Calculated properties

Calculations on AlN(10−10) (wurtzite structure) covered by Na(110) with r²SCAN+rVV10 yield a metal–substrate distance of 2.13 angstrom.

Calculations on CuZn(110) on Ta2O5(100) (B-type pentoxide structure) with r²SCAN+rVV10 yield a metal–substrate distance of 2.07 angstrom.